Heusler GaZrNi2 (Fm-3m) was studied in derived from r2SCAN and from harmonic phonons (PBEsol), where its harmonic heat capacity at 298 K by PBEsol, per volume equals 2.83 MJ/(m³·K).